According to GW (G0W0@r²SCAN), ferroelectric Sn₂P₂S₆ has a calculated least direct gap of 3.35 eV, a quasiparticle weight at valence top of 0.77, a quasiparticle weight at conduction bottom of 0.79, a calculated band gap with spin-orbit coupling of 3.22 eV and a calculated least direct gap with spin-orbit coupling of 3.32 eV.
At the r²SCAN + spin-orbit coupling level, Ba₄MgSi₂N₆ [No. 70] shows a valence spin splitting of 0.00 meV, a valence spin splitting coefficient α of 0.00 eV Å, a conduction spin splitting of 0.00 meV and a conduction spin splitting coefficient α of 0.00 eV Å.
According to r²SCAN+U+rVV10, TlFeBr₄ [No. 52] has an electron mass (along a) of 11 m_e and an electron mass (along c) of 14 m_e.
According to r²SCAN+rVV10, CsSnBrCl₂ [No. 140] has a distance to the next valence band of 3.00 eV.